Simulation summary

ordered In0.75Al0.25As (P-43m), chromium atom occupying an aluminum lattice site (Cr_Al), alloy with an ordered atomic arrangement by HSE06 hybrid DFT (remark: this method missed its lab check on levels) -> emission bandwidth at room temperature for hole capture by a center of charge -1 0.21 eV
diamond cubic Si (Fd-3m), Fe on Si's site by DD-RSH-CAM (remark: less sure for a partly filled d or f shell; this method missed its lab check) -> (0/1−) level relative to the valence band maximum 0.67 eV, (0/1−) level's depth below the conduction band minimum 0.42 eV
HfO + Br channel of gas-phase HfOBr dissociation by CCSD(T)//ωB97X-D3(BJ) (remark: not checked against measurements) -> bond cleavage energy at 0 K 3.45 eV
NH3(ads) → NH2(ads) + H(ads) on Ni-terminated δ-Ni2Si(100) (axes b < a < c) by rev-vdW-DF2 -> TS N···H distance (bond cleavage) 1.40 Å, absolute value of the transition-state imaginary frequency, frozen slab 1063 cm^-1, net charge on the adsorbate at the saddle point (Bader partitioning) -0.28 e, ZPVE correction to the forward barrier height -0.16 eV
m-HfO2, nitrogen atom occupying an oxygen lattice site next to a barium atom occupying a hafnium lattice site (N_O–Ba_Hf), charge +2, at a 3-fold site of O, C1 symmetry, atom: the defect's N, with 2 O, 2 Hf and 1 Ba as neighbours by r2SCAN meta-GGA -> on-site IFC along the stiffest principal axis (rest of the lattice fixed) 43.6 eV/Å², on-site force constant along the intermediate principal axis (all other atoms fixed) 24.4 eV/Å², lowest eigenvalue of the single-atom Hessian (all other atoms frozen) 5.65 eV/Å²
Si dangling bond (backed by three O) with added OH near the interface of SiO2 on Si(110), 4.3 Å from interface 2 on the amorphous SiO2 side by r2SCAN meta-GGA (remark: one site in one model; the site was built around H, so may be tight; a lower structure may be missing; not checked against measurements) -> passivation reaction energy (negative if exothermic) exchanging atoms with O2 molecules and H2 molecules (Fermi level at mid-gap of Si) -5.41 eV, reaction energy ΔE of defect + H2O → passivated defect + 1/2 H2 (Fermi level at Si midgap, negative when exothermic) -2.92 eV
reaction Ru(CH3)Cp(CO)2* + O* → Ru(CH2)Cp(CO)2* + OH* on Ru(0001) by harmonic transition-state theory on optB88-vdW//rev-vdW-DF2 (remark: the same calculation in rev-vdW-DF2 missed its lab check on barriers) -> log10(kf/s⁻¹) at 200 °C, per site at unit coverages -0.9, log10(kf/s⁻¹) at 300 °C, per site at unit coverages 1.5, log10(kf/s⁻¹) at 400 °C, per site at unit coverages 3.2, log10 of the backward rate constant in site⁻¹ s⁻¹ at 300 °C and unit coverages 2.9
Ru_2 cluster on clean Si-Co-Si-trilayer-terminated CoSi2(111), putative global minimum, unreacted with the surface by r²SCAN+rVV10 (remark: this method missed its lab check; rests on an intact structure that is metastable against reacting with the surface; the flat form isn't level) -> cluster binding energy per atom vs. separated adatoms on the surface (positive = bound) -0.92 eV, energy cost of splitting off one atom as an isolated adatom -1.84 eV, energy per atom above the bulk-metal reference 0.65 eV, per-atom atomisation energy of the adsorbed cluster into gas-phase atoms, leaving the clean slab 6.02 eV
Pb-substituted polar orthorhombic Hf0.5Zr0.5O2 with Pb on 3.12% of cation sites and 1.56% of the O sites vacant to compensate it, no applied stress, random alloy modelled by one Zr16Hf15PbO63 SQS, single-domain, axis convention: 1 the longest axis, 3 parallel to P on the fluorite-referenced branch by DFT (PBEsol) (remark: not checked against measurements) -> elastic modulus C11 358 GPa, elastic modulus C22 357 GPa, elastic modulus C33 355 GPa, elastic modulus C23 118 GPa, elastic modulus C13 108 GPa, elastic modulus C12 137 GPa
an adlayer of CH3 on Si-terminated ZrSi2(021) (axes c < a < b), 0.92 nm² cell by r²SCAN+rVV10//rev-vdW-DF2 (remark: not checked against measurements; the surface itself rearranges; at best metastable in rev-vdW-DF2; may be far too high, as forms that rebuild the surface were set aside) -> ΔE_ads per adsorbate (mean, 12.0 nm^-2, negative = exothermic) -1.65 eV
non-crystalline SiO2 with 4.1 surface OH groups per square nanometer, dimethylbis(methylcyclopentadienyl)hafnium adsorbed on a full inhibitor layer of acetic acid (bound by AcOH + OH* → C2H3O2* + H2O; 3.4 per nm²), surface cell area 1.45 nm² by r²SCAN+rVV10 (remark: not checked against measurements; one patch of a glass that a learned potential made; the slab has a lower form) -> molecular adsorption energy, E(surface + molecule) − E(surface) − E(molecule) -0.88 eV
β-Si3N4 (P63/m), interstitial H, charge 0, spin 1/2, about C3h symmetry, nucleus: N with 3 Si at 1.74 Å, 2.8 Å from the atom with the most spin, mean of 6 alike by HSE06 hybrid DFT (remark: this charge is never the stable one) -> isotropic hyperfine parameter A_iso of ¹⁴N 0.20 MHz, dipolar hyperfine coupling T of ¹⁴N (A∥ = A_iso + 2T) 0.65 MHz, ¹⁴N nuclear quadrupole coupling constant -2.36 MHz, electric field gradient asymmetry parameter 0.07, N↑ − N↓ in the atom's Voronoi cell 0.008 electrons, p contribution to the site's PAW-sphere spin magnetisation 0.006 electrons
pyridine adsorbed on bare NiAl(110), 1.08 intact molecules per nm² by r²SCAN+rVV10 -> shortest N-Al bond length between adsorbate and surface 2.08 Å
aqueous conversion of [WO2(C6H5O)(OH)(H2O)2] (distorted octahedral, singlet, ligand bound by 1 phenolic O) to [WO2(C6H5O)(OH)(H2O)] (trigonal bipyramidal, singlet, ligand bound by 1 phenolic O), balanced by liquid water; ligand, in any protonation state: phenolate by LC-ωPBE-D3(BJ)/SMD//B3LYP-D4 with no outer waters (remark: not checked against measurements) -> Gibbs energy change under standard-state conditions at 25 °C 2.6 kJ mol⁻¹
amorphous InGaZnO4, Zn atom (bonded to 4 O; 3.76 Å from the defect) at an O vacancy holding one H (charge +1; as H on metal; the missing O was bonded to 3 In and 1 Ga; nearest metals In at 2.2 Å, Ga at 2.3 Å, In at 2.3 Å, In at 2.7 Å and Ga at 3.6 Å) by LAK on r²SCAN geometries (remark: such values missed their lab check; a learned potential made the glass; the sign means little, as η is near 1) -> ⁶⁷Zn C_Q 23.7 MHz
SiClF on Si-terminated RhSi(011) in the MnP structure, indexed with b < a < c by optB88-vdW//rev-vdW-DF2 (remark: the same calculation in rev-vdW-DF2 missed its lab check) -> formation energy ΔEf with respect to gaseous HF, SiH4, HCl and H2 -3.26 eV
C54 TiSi2 (Fddd), vanadium (V, which isn't a vacancy) on Ti's site by RPBE (remark: not checked against measurements) -> algebraically smallest eigenvalue of Pij, the elastic dipole tensor (positive if the crystal expands) -4.7 eV, median of the three elastic dipole tensor eigenvalues (positive when the crystal tends to expand) -4.0 eV, maximum eigenvalue of the elastic dipole tensor Pij (positive = expansive) -3.4 eV
bare Mo(110), reaction C6H9* + H2O → hexyne + OH* at a full inhibitor layer of 3-hexyne (bound by hexyne → C6H9* + ½ H2; 3.3 per nm²), 1.54 nm² cell by optB88-vdW//r²SCAN+rVV10 (remark: r2SCAN+rVV10 missed its lab check on layers' densities and losses) -> reaction barrier from the adsorbed state 0.44 eV, transition-state level, with the zero of energy at the separated reactants 0.03 eV, adsorbed-product state energy with respect to the isolated reactants -1.05 eV, reaction energy between isolated reactants and isolated products 0.85 eV, energy of desorption of the volatile product 1.90 eV
amorphous oxide with a metal composition of In:Ga:Zn = 2:1:2, Ga atom (with a share of the trapped electrons; neighbours O at 1.91, 1.99 and 2.05 Å; nearest metal In at 3.09 Å; 1.56 Å from the defect) at an O vacancy holding one H (charge -1; as H on metal; the missing O was bonded to 3 In and 1 Ga; nearest metals Ga at 1.6 Å, In at 2.2 Å, In at 2.4 Å, In at 2.5 Å and Ga at 3.4 Å) by LAK on r²SCAN geometries (remark: such values missed their lab check; a learned potential made the glass; the structure isn't a minimum in HSE06; it may ionize in a larger cell; metals trap two of the electrons, and in HSE06 such forms are almost never as stable as charge +1) -> C_Q (e²qQ/h) of ⁷¹Ga -26.4 MHz, quadrupolar asymmetry parameter ηQ 0.39
H2_ads + Cl_ads → HCl_ads + H_ads on silicon-terminated IrSi(011) (indexed with b < a < c) by optB88-vdW//rev-vdW-DF2 (remark: not checked against measurements) -> energy change of the surface reaction, each species adsorbed on its own 0.82 eV
interstitial F in amorphous In-Ga-Zn-O with an In:Ga:Zn atomic ratio of 4:2:3, site where it relaxes to a fluoride ion in charge state -1, d(F–Zn) = 2.01, 2.46 Å, d(F–In) = 2.35 Å, EF = E_CBM, μ_F = ½E(F2) by DD-PBE0 (remark: a learned potential made the glass; not checked against measurements; one site in one model) -> formation energy in charge state -1 -2.90 eV
gaseous MoCl4(OH)⁻, triplet, anion of: tetrachloro(hydroxo)molybdenum by ωB97X-D3(BJ) -> max. Hirshfeld spin on any one Cl atom 0.11, spin population (Hirshfeld) of the hydroxido ligand 0.04
6-atom Pt cluster on single-layer hexagonal BN, putative global minimum, unreacted with the surface by r²SCAN+rVV10 (remark: this method missed its lab check) -> cluster binding energy per atom vs. separated adatoms on the surface (positive = bound) 2.08 eV, energy cost of splitting off one atom as an isolated adatom 3.18 eV, energy per atom above the bulk-metal reference 2.33 eV, per-atom atomisation energy of the adsorbed cluster into gas-phase atoms, leaving the clean slab 3.78 eV, binding energy relative to separate adsorbed clusters of 4 and 2 atoms (positive if bound) 3.92 eV, binding energy relative to separate adsorbed clusters of 3 and 3 atoms (positive if bound) 3.84 eV
HfO2 in the tetragonal P42/nmc phase with 6.25% titanium substitution on the cation sublattice, epitaxial constraint: polar phase (111), biaxial strain -1%, orientation of lowest energy for this phase, 1 SQS, Hf30Ti2O64 by r2SCAN meta-GGA (remark: not checked against measurements; the tetragonal cell is distorted, and is tetragonal only on average) -> pseudocubic short-axis length 5.061 Å, intermediate pseudo-cubic cell parameter 5.065 Å, longest pseudocubic lattice constant 5.218 Å
the reaction TaI5(g) + 13/4 SiH2Cl2(g) → TaSi2(s) + 5/4 SiI4(g) + 13/2 HCl(g) by CCSD(T) with measured sublimation enthalpies and rev-vdW-DF2's formation energy of the solid -> heat of reaction at 298 K (ΔH) 2.97 eV
freestanding (100)-oriented Hf0.5Zr0.5O2 thin film 6 cation layers thick, cut from the ferroelectric orthorhombic Pca2_1 phase, clean slab, biaxial strain of +3%, polar axis along c, alternating Hf/Zr layers by PBEsol on r²SCAN+rVV10 geometries (remark: not checked against measurements) -> energy of the equally strained parent crystal relative to the unstrained bulk monoclinic (P21/c) phase 141.0 meV per cation
pristine Cu(111), inhibitor layer of pentanenitrile (bound by BuCN → C5H8N* + ½ H2), surface cell area 1.48 nm² by r²SCAN+rVV10 (remark: this method missed its lab check on layers' densities and losses; the full layer is unfavourable at 200 °C and 100 Pa; this layer may not form) -> maximum coverage before sites run out or added molecules gain over 0.5 eV less than the first 6.1 molecules per nm²
zinc-blende Ge0.5Si0.5, zirconium atom occupying a silicon lattice site (Zr_Si), ordered structure, neutral charge state, off-center Zr by DFT (PBEsol) (remark: from a small supercell, whose images affect the defect strongly) -> zirconium–germanium separation (3 closest Ge atoms neighbouring Zr or its initial position) 2.56 Å, k_stretch(Zr–Ge) for the 3 nearest Ge neighbouring Zr or its starting site 9.3 eV/Å², d(Zr–Ge) for the 4th closest Ge atom among the neighbours of Zr and of its initial site 2.93 Å, stretching constant k(Zr–Ge) for the 4th nearest Ge among atoms neighboring Zr or its starting site 2.1 eV/Å², zirconium–silicon separation (3 closest Si atoms neighbouring Zr or its initial position) 3.10 Å, k_stretch(Zr–Si) for the 3 nearest Si neighbouring Zr or its starting site 1.0 eV/Å²
gas-phase dissociation GeMe2F2⁺ → GeMe2F⁺ + F by ωB97M-V//ωB97X-D3(BJ) (remark: not checked against measurements) -> fragmentation energy at 0 K 2.16 eV
gaseous Sn(tBu), name: (tert-butyl)tin by ωB97M-V//ωB97X-D3(BJ) -> spin degeneracy of the electronic ground state 2
cleavage by HF in water of the Si–N bond of a corner SiF-NH unit in the silicon nitride cage cluster Si4(NH)6 with its remaining corners capped by H, 3 added explicit waters, c(etchant) = 1 mol/L, along the associative path by ωB97M-V/SMD//B3LYP-D4 (remark: this method missed its lab check; the change with temperature is unreliable; ωB97M-V's Si-N barriers are far below those from measured etch rates) -> Gibbs free energy barrier at 80 °C (largest rise from the reactants or any preceding minimum) 40.9 kJ mol⁻¹, base-10 logarithm of the per-bond Eyring rate in s⁻¹ at 80 °C and an etchant concentration of 1 mol L⁻¹ 6.8
uncharged 180° domain wall in a CuInP2S6-type monolayer of CuInP2S6, at +4% biaxial strain, started between two rows of mobile ions, two walls per 4 cells by DFT-LDA (remark: not checked against measurements; the wall may be at a saddle, and functionals differ widely) -> domain wall energy (negative if stripe domains are favored) -17.68 meV/Å, wall width (from the steepest gradient between rows) 5.4 Å, polar displacement ratio u_max/u0 (peak between walls over uniform layer) 1.03